Simulation summary

Ni₂SnO₄ (Fd3̄m) was studied in r2SCAN (remark: not the ground state), where its formation energy per atom equals -1.4 eV atom⁻¹.

KRbMg₃GeP₄ (P2) (+1.2% axial strain in the [001] direction) was studied in PBEsol, where its calculated smallest direct gap equals 1.225 eV.

GaAl3As4 (P-43m) (+3% biaxial strain in the (001) plane) was studied in r2SCAN (remark: without LO-TO splitting), where its ω_max(Γ) equals 372 cm-1.

Within HSE06, In₃NAsSb (P3m1) (uniaxially strained by +1% along [11̄00], zero transverse strain) is found to have a calculated E_gap of 0.0 eV.

Within r2SCAN, Al₄BNP₄ (R3m) is found to have a lowest zone-centre optic mode frequency (negative when imaginary) of 79.59 cm-1.

Ba₂Mg₃Al (R3̄m) was studied in r2SCAN, where its ρ × λ parallel to the c axis equals 15.14 10⁻¹⁶ Ω m².

SrZnP (C2/m) was studied in HSE06, where its calculated E_gap equals 1.0 eV.

HgZn₅S₃Te₃ (P3m1) was studied in PET-OMAD-S (machine-learned potential), where its isotropic shear modulus μ (Hill approximation) equals 22.29 GPa, its Young's modulus (Voigt–Reuss–Hill average) equals 58.87 GPa, its C11 equals 81.74 GPa, its C12 equals 39.55 GPa, its C13 equals 34.93 GPa and its C33 equals 113.8 GPa.